A Si atom (bonded to 4 O at 1.63 to 1.64 Å; 5.4 Å into the amorphous SiO2 from the electrode's outer plane) in a stack of amorphous SiO2 sandwiched between Ru(0001) electrodes with 1.1 additional O atoms/nm² was studied in r2SCAN meta-GGA (remark: one small model of the interface), where its ground-state Bader charge of Si equals 3.36 e and its electron gain on the core-hole atom in bands within about 1 eV of the Fermi level equals 0.04.
gaseous Mo(NtBu)2Cl⁻ (singlet, anion of: bis(tert-butylimido)chloromolybdenum) was studied in B2GP-PLYP-D3(BJ)//ωB97X-D3(BJ), where its electronic energy of the triplet state with respect to the singlet state equals 0.42 eV.
Within HSE06 hybrid DFT, a Ge dangling bond (backed by three Ge) near the interface of GeO2 on Ge(001) (1.5 Å into the Ge from interface 2) (remark: one site in one model; this method failed its lab check on Si and SiC) is found to have a vertical charge transition level above the Ge VBM (charge 0 → -1) of 0.51 eV, a lattice relaxation energy following the vertical 0 → -1 transition of 0.49 eV and a total mass-weighted displacement, 0/-1 of 5.4 amu^½ Å.
Within RPBE//r²SCAN+rVV10, the reaction Mo(NtBu)2(NMe2)2 → Mo(NtBu)2(NMe2)* + NMe2* (Mo(NtBu)2(NMe2)2 = bis(tert-butylimido)bis(dimethylamido)molybdenum) on bare Ru(0001) (1.57 nm² cell) (remark: not checked against measurements) is found to have a final-state energy with products adsorbed, relative to reactants at infinite separation of 0.25 eV.
the gas-phase dissociative electron attachment e⁻ + MoCl4(OMe) → MoCl3(OMe) + Cl⁻ was studied in ωB97M-V//ωB97X-D3(BJ) (remark: not checked against measurements), where its thermodynamic threshold energy at 0 K equals -1.35 eV.
Ni3Te2 in P21/m (r2SCAN structure, axes b < a < c) was studied in DFT (PBEsol), where its ρλ product (constant mean free path, from the direction-averaged conductivity) equals 15.6 ×10⁻¹⁶ Ω m².
Within scalar-relativistic MP2, an isolated Si⁰–Re⁰ atom pair (state: lowest found, energy reference: free atoms) (remark: not checked against measurements) is found to have an interaction potential at an internuclear distance of 0.25 Å of 9806.5 eV, an interaction potential at an internuclear distance of 0.3 Å of 6246.4 eV, an interaction potential at an internuclear distance of 0.6 Å of 817.9 eV, an interaction potential at an internuclear distance of 0.7 Å of 482.6 eV and an interaction potential at an internuclear distance of 0.8 Å of 298.5 eV.
The reaction O-[C4H12NSi]* + HfCpCl3 → O-Hf(C5H5)Cl2* + [C4H12NSi]Cl (HfCpCl3 = trichloro(cyclopentadienyl)hafnium) at a full inhibitor layer of bis(dimethylamino)dimethylsilane (bound by SiMe2(NMe2)2 + H* → SiC4H12N* + C2H7N; 2.1 per nm²), less one molecule per cell, on amorphous SiO2 with 4.1 OH per nm² (1.45 nm² cell, gas at 10 Pa) was studied in transition-state theory on HSE06-D3(BJ)//r²SCAN+rVV10 (remark: not checked against measurements; one patch of a glass that a learned potential made; the reference layer relaxed to a lower form; the slab has a lower form; with estimated vibrations), where its log₁₀ of the net reaction rate per surface site (s⁻¹) at 150 °C, side reactions ignored equals -14.5, its log₁₀ of the net reaction rate per surface site (s⁻¹) at 250 °C, side reactions ignored equals -12.0 and its log₁₀ of the net reaction rate per surface site (s⁻¹) at 350 °C, side reactions ignored equals -10.3.
an isolated pair of neutral Co and In atoms (lowest electronic state found) was studied in scalar-relativistic r²SCAN, where its energy of the next electron configuration found above the lowest at 0.3 Å separation equals 0.99 eV, its energy of the next electron configuration found above the lowest at 0.35 Å separation equals 0.30 eV, its energy of the next electron configuration found above the lowest at 0.45 Å separation equals 0.45 eV, its energy of the next electron configuration found above the lowest at 0.5 Å separation equals 0.39 eV, its energy of the next electron configuration found above the lowest at 0.7 Å separation equals 0.52 eV and its energy of the next electron configuration found above the lowest at 0.8 Å separation equals 0.61 eV.
Within PBE0-D3(BJ)//ωB97X-D3(BJ), the gas-phase ion-pair formation e⁻ + Sc(OH)2 → Sc(OH)⁺ + OH⁻ + e⁻ (remark: not checked against measurements) is found to have a thermodynamic threshold energy at 0 K of 9.66 eV.
Within harmonic transition-state theory on r²SCAN+rVV10//rev-vdW-DF2, Cl atom transfer from adsorbed SiClOH to the Si-terminated Mo3Si(110) surface, leaving SiOH* (remark: the same calculation in rev-vdW-DF2 missed its lab check on barriers) is found to have a log₁₀ of the forward rate constant k_f (s⁻¹) at 200 °C of 8.4, a log₁₀ of the forward rate constant k_f (s⁻¹) at 300 °C of 9.3, a log₁₀ of the forward rate constant k_f (s⁻¹) at 400 °C of 9.9 and a log10 of the site-normalized backward rate constant in s⁻¹ at unit coverages, 300 °C of 9.4.
An O atom (neighbours Ga at 1.85 Å (which has 4 O), Ga at 1.90 Å (5 O), In at 2.09 Å (3 O); 3.79 Å from the defect) at an O vacancy holding one H (charge -1; as H on metal; the missing O was bonded to 2 In and 2 Zn; nearest metals In at 1.5 Å, In at 2.1 Å, Zn at 2.5 Å, Zn at 2.6 Å and Ga at 3.9 Å) in low-density amorphous structure of InGaZnO4 at 5.24 grams per cubic centimetre was studied in LAK on r²SCAN geometries (remark: such values missed their lab check; a learned potential made the glass; metals trap two of the electrons, and in HSE06 such forms are almost never as stable as charge +1), where its ¹⁷O QCC (C_Q) equals 3.75 MHz and its asymmetry parameter of the nuclear quadrupole interaction equals 0.32.
Within r²SCAN-D4/SMD//B3LYP-D4 with no outer waters and a literature proton hydration energy, the aqueous half-reaction [Cu(C2H4NO2)(H2O)4]⁺ + e⁻ ⇌ [Cu(C2H4NO2)(H2O)] + 3 H2O (ligand, in any protonation state: glycinate) (remark: the same calculation in ωB97M-V/SMD missed its lab check; the method's mean absolute error on like measurements is 0.26 V) is found to have an E⁰ vs. standard hydrogen electrode of -0.09 V.
breakdown of CHCHCC already adsorbed on Al-terminated Al3Ti(110) into CHCHC* and adsorbed C was studied in r²SCAN+rVV10//rev-vdW-DF2 (remark: not checked against measurements), where its Δ_rE for separately adsorbed species equals 0.44 eV.
the gas-phase reaction Hacac → CH3C(OH)CHCO + CH3 (Hacac: acetylacetone (enol)) was studied in ωB97M(2)//PBE0-D3(BJ), where its enthalpy of reaction at 298 K equals 377.1 kJ/mol.
Within r²SCAN+rVV10, Mo(NMe2)4 adsorbed on hydroxylated α-Al2O3(0001), with 15.3 bridging OH per nm² (adsorbed as the whole molecule, 0.73 per square nanometre) is found to have a Bader charge on the adsorbate (net, positive for electron loss) of 0.01 e and a ΔE_vac on adsorption of -0.05 eV.
Within ωB97M-V//PBE0-D3(BJ), the gas-phase reaction Al(C2H5)I2 → AlHI2 + C2H4 (remark: this method missed its lab check) is found to have an enthalpy of reaction at 298 K of 132.4 kJ/mol.
Within ωB97M-V/SMD//B3LYP-D4, the aqueous cleavage of the Ge-H bond of Ge(SiH3)2(OH)-H (a cluster model of SiGe) by HF (3 further explicit waters, etchant at 1 mol/L, associative path) (remark: this method missed its lab check) is found to have an electronic energy of the reactant complex relative to the isolated reactants of -33.0 kJ/mol, an electronic energy of TS1 (Ge–F bond formation and 4 H transfers) relative to the separated reactants of 9.3 kJ/mol, an electronic energy of the intermediate adduct with respect to the isolated reactants of -50.1 kJ/mol, an electronic energy of the second transition state relative to the separated reactants (Ge-H breaks and 4 H transfers) of 80.2 kJ/mol and an electronic energy change from the isolated reactants to the product complex of -39.1 kJ/mol.
ZnO (wurtzite), Mg content 33.3% of cation sites ((0001) monodomain film, in-plane biaxial strain -3%, a single quasi-random Zn32Mg16O48 configuration) was studied in r2SCAN meta-GGA (remark: the same calculation in r2SCAN+rVV10 missed its lab check), where its d33,f along the film normal equals 3.75 pm/V.
Within LAK on r²SCAN geometries, an O atom (bonded to 4 Zn; 3.03 Å from the defect) at an O vacancy (charge 0; the missing O was bonded to 4 Zn; nearest metals Zn at 1.4 Å, Zn at 1.9 Å, Zn at 1.9 Å, Ga at 3.3 Å and Zn at 3.5 Å) in amorphous ternary oxide containing gallium and zinc in a mole ratio of 1 to 5 (remark: such values missed their lab check; a learned potential made the glass) is found to have a ¹⁷O QCC (C_Q) of -1.59 MHz.
Within DFT-LDA, barium-doped ZrO2 in the polar Pca2_1 phase, Ba on 6.25% of cation sites with compensating V_O on 3.12% of O sites (one Zr30Ba2O62 quasi-random supercell as a single-domain (001) film, equibiaxial strain of +2%, Voigt axes set with 1 on the long axis and 3 on the polarization vector counted from the fluorite structure) (remark: not checked against measurements) is found to have an elastic modulus C11 of 277 GPa, an elastic modulus C22 of 300 GPa, an elastic modulus C33 of 294 GPa, an elastic modulus C23 of 90 GPa, an elastic modulus C13 of 85 GPa and an elastic modulus C12 of 86 GPa.
HCl-mediated Ga–O bond scission in [Ga(OH)3–OSi(OH)3]⁻ (Ga silicate cluster model) in water (via initial addition of the incoming ligand to the metal, 1 M etchant as a preformed complex, 3 added explicit waters) was studied in ωB97M-V/C-PCM//B3LYP-D4 (remark: this method missed its lab check; includes the metal's uptake of water; the metal may hold too few waters; forms with a further bridge, which can be much lower, were left out), where its G_rel of the reactant complex (RC) at 25 °C, with the infinitely separated reactants set to zero equals -46.6 kJ/mol, its ΔG(separated reactants → intermediate) at 25 °C, with the bond still intact and a new ligand other than water on the metal equals -63.6 kJ/mol, its relative Gibbs energy of TS2 (Ga-O cleavage and H transfer, 25 °C, separated reactants = 0) equals -24.4 kJ/mol and its ΔG of the product complex vs. separated reactants (25 °C) equals -48.1 kJ/mol.
Within r2SCAN meta-GGA, a Co substitutional on Mg (Co(Mg)) in normal spinel magnesium aluminate is found to have a cobalt Bader net charge at a total defect charge of +2 of 1.78 e, a cobalt Bader net charge at a total defect charge of +1 of 1.65 e, a cobalt Bader net charge at a total defect charge of 0 of 1.32 e and a cobalt Bader net charge at a total defect charge of -1 of 0.75 e.
Within r2SCAN meta-GGA, antipolar orthorhombic (Pbca) Hf0.5Zr0.5O2 with Ga on 6.25% of the cation sites and Ta on 6.25% of the cation sites (stress-free, one quasi-random Hf14Zr14Ga2Ta2O64 cell) (remark: not checked against measurements) is found to have a smallest pseudocubic lattice constant of 5.000 angstrom, a b_pc (a_pc ≤ b_pc ≤ c_pc) of 5.060 angstrom and a longest pseudocubic lattice parameter of 5.223 angstrom.